First-principles data

At the DFT-PBEsol level, Se substituting for S (4-fold site) in Sc3S4 (space group P-1) (1 in 16) shows a ΔE_sub of 0.51 eV. At the TASK level, monoclinic BaScCuSe3 (space group P21/m) shows a calculated maximum bandgap in the neighbourhood of the Fermi energy of 1.048 eV and a calculated E_gap (HOMO-LUMO) of 1.048 eV. At the hybrid DFT (HSE06) level, a neutral Si self-interstitial in monoclinic ZrPtSi2 (space group P21/m) (32 atoms per supercell) shows a D(E) averaged from about 0.4 eV below to about 0.4 eV above EF of 0.248 states/eV per atom. At the r2SCAN+SOC level, the (11-20) surface of hexagonal ZrNbRuC (space group P-6m2) (6.2 Å thick film) shows a workfunction of 3.47 eV. At the DFT (r2SCAN) level, a neutral Sc-on-Al antisite defect (8-fold site) in tetragonal Sc4MoAl3 (space group I4/mmm) (32 atoms per supercell) shows an average outward breathing displacement of the defect's nearest neighbours of 0.097 Å and a max. displacement of host atoms of 0.204 Å. At the r2SCAN+SOC level, the (10-10) surface of hexagonal Y2IrGa3 (space group P63/mmc) (14.1 Å thick film) shows a D(E) averaged from about 0.2 eV below to about 0.2 eV above EF of 0.431 states/eV per atom. At the r2SCAN-L level, a neutral Sn-on-In antisite defect (6-fold site) in rhombohedral ordered Sn0.5Ge0.5In2Se4 (space group R3m) (28 atoms per supercell) shows a D(E) averaged from about 0.4 eV below to about 0.4 eV above EF of 0.254 states/eV per atom. At the PET-OMat-S (machine-learned potential) level, tetragonal LaAu4 (space group I4/mmm) shows an elastic constant C44 of 9.53 GPa, a Poisson's ratio (Hill) of 0.434, a polycrystalline longitudinal sound velocity of 2.850 km/s, a transverse wave speed cT in a polycrystalline solid of 0.976 km/s and a Debye characteristic temperature from elastic data of 117.7 K. At the hybrid DFT (HSE06) level, monoclinic Y4SnSbS2 (space group P2/m) shows a bulk modulus B of 71 GPa. At the DFT (r2SCAN) level, a (010) film of MoPt2Si2Ge (about 9 Å thick (on the ordered crystal's own axes), with Ni for the outermost Si) shows a D(E) averaged from about 0.2 eV below to about 0.2 eV above EF of 0.850 states/eV per atom. At the HISS level, the (010) surface of Rh5Cu (space group C2/m) (3.8 Å film) (remark: doubtful: it includes the strain energy of another functional's geometry) shows an E_surf of 2.40 J/m^2. According to PET-OMat-S (machine-learned potential), an Au-on-Co substitution in tetragonal Co2NiAg (space group I4/mmm) (on 1 of 18 sublattice sites) has a ΔE_sub of -0.18 eV.